At the HSE06 on r2SCAN geometries level, an O atom (bonded to 1 In, 1 Ga and 2 Zn; 3.48 Å from the defect) at interstitial H (charge -1; as a hydroxyl; nearest metals Ga at 2.3 Å, Ga at 2.6 Å, In at 2.9 Å, Ga at 2.9 Å and Zn at 3.0 Å) in amorphous InGaZnO4 quenched at 270 K/ps (remark: such values missed their lab check; a learned potential made the glass; metals trap two of the electrons, and in HSE06 such forms are almost never as stable as charge +1; includes a lasting rearrangement of the glass) shows a quadrupole coupling C_Q of ¹⁷O of 2.53 MHz.